formula; symmetry; theory; result
TiNbZnIn; Pmmm; DFT (r2SCAN); bulk modulus 129 GPa
Ba2Cr5S10; P-1, no. 2; DFT (r2SCAN); "states at the Fermi level per eV per atom of its element (Ba 5d) 0.056; states at the Fermi level per eV per atom of its element (Cr 3d) 0.28; states at the Fermi level per eV per atom of its element (S 3p) 0.29"
Y2VZnN; P4/mmm; DFT (r2SCAN); mean interband ε2 from 800 to 2500 nm 21
CaYCu2Si4; Amm2; DFT (r2SCAN); "mean Bader basin volume (Ca) 13.0 Å³; mean Bader basin volume (Y) 15.3 Å³; mean Bader basin volume (Cu) 15.2 Å³; mean Bader basin volume (Si) 19.5 Å³"